[ωB97M-V//ωB97X-D3(BJ)] the gas-phase dissociation (CF3)2CHOH⁻ (rearranged) → CF3CH(CF2)OH⁻ + F, parent molecule: hexafluoroisopropanol (remark: not checked against measurements): dissociation energy at 0 K = 3.77 eV
[r²SCAN+rVV10] gaseous silicon tetrabromide (SiBr4), Br atom (bonded to Si; one of 4 alike), single molecule in vacuum: Br–Si bond length = 2.19 Å
[r²SCAN+rVV10] α-cristobalite SiO₂(101) with 4.9 single Si-OH groups per nm², reaction O-SiMe2(NMe2)* + NH2 → O-SiMe2(NMeCH2)* + NH3 (hydrogen abstraction by a radical; following O-H* + SiMe2(NMe2)2 → O-SiMe2(NMe2)* + HNMe2; the grafted Si is bonded to one O of the surface), 1.63 nm² surface cell: Bader charge on the reacting C atom in the transition state = 0.29 e, Bader charge on the reacting H atom in the transition state = 0.20 e, Bader charge on the reacting N atom in the transition state = -0.87 e
[r2SCAN] an O vacancy holding one H in amorphous In-Ga oxide (In:Ga = 1:5), Fermi level at the conduction band minimum, against ½O2 and ½H2 (remark: a learned potential made the glass; not checked against measurements; some of its traps are shallow in r2SCAN, and may ionise in a larger cell): formation energy spread (1σ) over sites at charge -1 = 0.38 eV
[PBE0-D3(BJ)//ωB97X-D3(BJ)] gaseous CF, name: carbon monofluoride (remark: this method's mean absolute error is over its lab check's limit): adiabatic electron affinity Eea = 0.58 eV
[r²SCAN+rVV10] initially bare monoclinic HfO₂ (1̄11) surface at a HCl coverage of 6.9 nm⁻², reaction HCl(g) → HCl(surface, split or whole), 1.31 nm² surface cell (remark: not checked against measurements; a rebuilt layer, which a real surface needn't reach): average reaction energy from zero to this coverage = -1.53 eV, coverage-averaged reaction energy, 5.3 nm⁻² → this coverage = -0.88 eV
[RPBE//rev-vdW-DF2] Pt8Al21 in I41/a (remark: not checked against measurements): Gf at 200 °C (harmonic phonon calculation) = -0.726 eV per atom, Gf at 300 °C (harmonic phonon calculation) = -0.723 eV per atom, Gf at 400 °C (harmonic phonon calculation) = -0.719 eV per atom
[transition-state theory on r²SCAN+rVV10] clean Ru(0001) surface, 1,3-diisopropylimidazol-2-ylidene adsorbed, 1.01 nm² supercell (remark: crowded by its periodic images): Ea(molecular desorption, 250 °C) in the Arrhenius rate law = 3.32 eV, log₁₀ of the Arrhenius prefactor for desorption of the intact molecule, in s⁻¹, at 250 °C = 19.9, base-10 logarithm of the rate constant for desorption of the intact molecule in s⁻¹ at 150 °C = -19.7, base-10 logarithm of the rate constant for desorption of the intact molecule in s⁻¹ at 250 °C = -12.1, base-10 logarithm of the rate constant for desorption of the intact molecule in s⁻¹ at 350 °C = -7.0, base-10 logarithm of the rate constant for desorption of the intact molecule in s⁻¹ at 450 °C = -3.3
[PBEsol on HSE06 geometries] wurtzite ZnO in P6₃mc, oxygen–zinc divacancy (Vac_O–Vac_Zn), charge +1, spin 1/2, about C1 symmetry, nucleus: O with 3 Zn at 1.99 to 2.00 Å, with the most spin: ¹⁷O Fermi contact term = -16.5 MHz, anisotropic ¹⁷O hyperfine coupling constant b (A∥ = a + 2b) = -56.1 MHz, ¹⁷O nuclear quadrupole coupling e²Qq/h = -2.92 MHz, net unpaired spin inside the atomic Voronoi polyhedron = 0.392 electrons
[ωB97M-V//ωB97X-D3(BJ)] the gas-phase ion-pair formation e⁻ + Sn(OEt) → Sn⁻ + OEt⁺ (rearranged) + e⁻ (remark: not checked against measurements): 0 K thermochemical threshold energy = 8.24 eV
[rev-vdW-DF2] interstitial H impurity in the subsurface of Mo(321) (stepped), areal hydrogen concentration 1.8 nm⁻², lowest-energy configuration with the atom 2.15–4.3 Å below the surface: height of the hydrogen atom over the uppermost atoms of the pristine surface = -4.85 Å, shortest H–Mo distance = 1.84 Å, net charge on hydrogen (Bader partitioning) = -0.48 e
[rev-vdW-DF2//r²SCAN+rVV10] O₂ on the clean rutile TiO₂(110) surface, intact molecule, surface coverage 0.87 nm^-2 (remark: not checked against measurements; depends on the slab's thickness): energy of adsorption, negative when adsorption is favorable = -0.20 eV